Computed values

When CdTcO4 (space group C2/c) is calculated with DFT-r2SCAN, the energy of formation is -1.5 eV/atom.

When C2H5N4O3PZn (space group C2/c) is calculated with r2SCAN+rVV10, the energy of formation is -0.8 eV/atom.

When BeHBr (space group Cmc21) is calculated with r2SCAN+rVV10, the energy of formation is -0.6 eV/atom.

We ran r2SCAN+rVV10 on Gd4Po3S4 (space group C2/m) and found that its energy of formation is -1.9 eV/atom.

When ytterbium (Yb) (space group Im-3m) is calculated with DFT-r2SCAN, the energy of formation is 0.0 eV/atom.

We ran DFT-r2SCAN on ordered Sr0.5Ca0.5Ga2 (space group Immm) and found that its energy of formation is -0.6 eV/atom.

We ran DFT-r2SCAN on SnHfSrRaO6 (space group F-43m) and found that its energy of formation is -3.0 eV/atom.

When Al9Zn4Y11 (space group Cmmm) is calculated with DFT-r2SCAN, the energy of formation is -0.4 eV/atom.

We ran r2SCAN+U on U2SrK2O7 (space group I4/mmm) and found that its energy of formation is -3.1 eV/atom.

We ran DFT-r2SCAN on ZnCu2O4 (space group I41/a) and found that its energy of formation is -0.9 eV/atom.

When Sc8OS3 (space group R-3m) is calculated with DFT-r2SCAN, the energy of formation is -1.5 eV/atom.

When LaMgCuSn2 (space group I-4m2) is calculated with DFT-r2SCAN, the energy of formation is -0.5 eV/atom.

When Ag2La (space group P6/mmm) is calculated with DFT-r2SCAN, the energy of formation is -0.3 eV/atom.

When NaNpW2O8 (space group I-4) is calculated with DFT-r2SCAN, the energy of formation is -2.7 eV/atom.

We ran r2SCAN+rVV10 on Tl2UO2Cl4 (space group C2/m) and found that its energy of formation is -2.0 eV/atom.

We ran r2SCAN+rVV10 on Bi5La4Sr (space group Immm) and found that its energy of formation is -1.2 eV/atom.

When Co6P7O24 (space group P21/m) is calculated with r2SCAN+U, the energy of formation is -2.1 eV/atom.

We ran r2SCAN+rVV10 on PuNa2Cs3Br9 (space group P-3m1) and found that its energy of formation is -1.9 eV/atom.

We ran DFT-r2SCAN on Al2Au8Cu (space group P-1) and found that its energy of formation is -0.2 eV/atom.

We ran r2SCAN+U+rVV10 on NiS2O6 (space group R3) and found that its energy of formation is -1.3 eV/atom.

When PtLa4PTe2 (space group P2/m) is calculated with r2SCAN+rVV10, the energy of formation is -1.7 eV/atom.

When K2TlCeCl6 (space group P21/c) is calculated with r2SCAN+U, the energy of formation is -2.2 eV/atom.

We ran DFT-r2SCAN on Ga8MnY2 (space group P4/mmm) and found that its energy of formation is -0.4 eV/atom.

We ran DFT-r2SCAN on NpCuLi2Se4 (space group P2/m) and found that its energy of formation is -1.1 eV/atom.

When PdNiHf (space group Amm2) is calculated with DFT-r2SCAN, the energy of formation is -0.6 eV/atom.

We ran DFT-r2SCAN on In4Pd2LaSr (space group Amm2) and found that its energy of formation is -0.7 eV/atom.

We ran r2SCAN+rVV10 on BiTm2Rb3Te6 (space group C2/m) and found that its energy of formation is -1.3 eV/atom.

When ordered HgBr0.5Cl0.5 (space group I4mm) is calculated with r2SCAN+rVV10, the energy of formation is -0.6 eV/atom.

We ran DFT-r2SCAN on GaFeMo (space group P-62m) and found that its energy of formation is 0.0 eV/atom.

We ran DFT-r2SCAN on TaBa3RbO6 (space group R-3c) and found that its energy of formation is -2.9 eV/atom.

When ZrHf3N (space group Pm-3m) is calculated with DFT-r2SCAN, the energy of formation is -0.8 eV/atom.

When In4PtIrBa2 (space group Amm2) is calculated with DFT-r2SCAN, the energy of formation is -0.6 eV/atom.